We ran PBEsol on Pb₂HfTiO₆ [Pmm2, No. 25] (ε_biax = -1% in the (100) plane) and found that its longest distance from Pb to its first shell of neighbours is 2.886 Å and its strain normal to the (100) plane is 0.710 %.
We ran PBEsol on PZT 50/50 (Pb₂ZrTiO₆) [Pmm2, No. 25] (ε_biax = +0.75% in the (010) plane) and found that its longest distance from Pb to its first shell of neighbours is 2.908 Å and its strain normal to the (010) plane is -0.520 %.
We ran r2SCAN on Pb₃F₅I [Cmc2₁, No. 36] and found that its longest distance from Pb to its first shell of neighbours is 2.999 Å.
We ran PBEsol on Pb3Hg2Te5 [C2/m] (-1.2% biaxial strain in the (100) plane) and found that its longest distance from Pb to its first shell of neighbours is 3.184 Å and its strain normal to the (100) plane is 1.551 %.
We ran rev-vdW-DF2 on PbO [Pmn21] (+1.6% biaxial strain in the (010) plane) and found that its longest distance from Pb to its first shell of neighbours is 2.390 Å and its strain normal to the (010) plane is -1.097 %.
When Li₂In₃Sn₂Pb [Pmmm, No. 47] is calculated with PBE, the longest distance from Pb to its first shell of neighbours is 3.357 Å.
We ran PBEsol on α-PbF2 [Pnma] (+0.5% biaxial strain in the (010) plane) and found that its longest distance from Pb to its first shell of neighbours is 2.615 Å and its strain normal to the (010) plane is -0.404 %.
When Pb₇SeTe₆ [C2/m, No. 12] (ε_biax = +1.6% in the (001) plane) is calculated with PBEsol, the longest distance from Pb to its first shell of neighbours is 3.289 Å and the strain normal to the (001) plane is -1.388 %.